Calculations on a free-standing 1.19 nm thick (111) film of Au (Fm-3m) (5 atomic layers, with 6.8 Cl atoms/nm² adsorbed in an ordered layer on the top face) with DFT-r2SCAN yield a Cl height above the topmost atom of the film of 2.00 Å and a minimum distance between adsorbed Cl and its nearest Au neighbor of 2.51 Å.